DFT results

SiHCl2 adsorbed on the Rh(100) surface by optB88-vdW//rev-vdW-DF2 (remark: the same calculation in rev-vdW-DF2 missed its lab check) → formation energy w.r.t. HCl(g) + SiH4(g) + H2(g) -3.53 eV
interstitial H near the a-Al2O3/a-InGa3Zn2O8 interface, 6.4 Å inside a-InGa3Zn2O8 from interface 1, coordinated by 1 O (q = +1) or 2 Zn (q = -1), EF = EV of a-InGa3Zn2O8, H2 molecule reference by r2SCAN (remark: one site in one model; its depth differs with its charge; not checked against measurements) → ΔEf, charge state -1 2.66 eV